Li12TaBi3O16 in R3m / SCAN (remark: doubtful) / harmonic average of the effective mass of holes over crystal directions 2.737 mₑ